crystal	space group	system	functional	remark	substitution energy [eV]
RuIr	Cm	Au substituting for Ru (site 5 of 5), 1 in 15	HSE	doubtful: it includes the strain energy of another functional's geometry	1.68
SiS2	P21/c	Sb substituting for Si, 1 in 12	rVV10	-	2.44
Pd2Al	Pnma	Au substituting for Pd (site 2 of 2), 1 in 16	GGA-PBEsol	-	0.52
stannite Cu2ZnSiTe4	I-42m	Zr substituting for Zn, 1 in 5	SevenNet-l3i5 (machine-learned potential)	-	0.14
Cr4ZnC2P	P-6m2	In_Zn, 1/4 substitution	vdW-DF-cx	doubtful: it includes the strain energy of another functional's geometry	0.52
Ge3Si	P3m1	Bi substituting for Si (site 1 of 4), 1 in 12	GGA-PBEsol	-	1.12
MgZn2S3 (magnesium zinc sulfide)	Cm	Cd_Zn, 1/10 substitution	LDA	doubtful: it includes the strain energy of another functional's geometry	0.50
SiSe2	P21/c	W_Si (site 2 of 2), 1/8 substitution	r²SCAN+rVV10	doubtful: it includes the strain energy of another functional's geometry	2.43
A15 V3Pd	Pm-3n	Ag_Pd, 1/8 substitution	r²SCAN+SOC	doubtful: it includes the strain energy of another functional's geometry	1.74
AgBi3S5 (silver bismuth sulfide)	C2/m	Sb_Bi (site 1 of 3), 1/18 substitution	SevenNet-0 (machine-learned potential)	-	0.36
intermetallic InGa2	Fd-3m	Pb_In, 1/8 substitution	BEEF-vdW	-	-0.03
Mg2SeTe	Cm	Ga_Mg (site 4 of 4), 1/16 substitution	PET-OMat-S (machine-learned potential)	-	2.14
K3NaCu2P2	Pm	Rb substituting for K (site 2 of 3), 1 in 12	GGA-PBEsol	-	0.20
B2 IrAl	Pm-3m	W substituting for Ir, 1 in 16	r²SCAN	doubtful: a missing or small moment may come from starting with too little spin, or none	2.60
3R-GaSe	-	Ru_Ga (site 2 of 2), 1/14 substitution	rVV10	-	2.72
Mg2BiPO6	Cmcm	S substituting for O (4-fold site), 1 in 24	GGA-PBEsol	-	3.58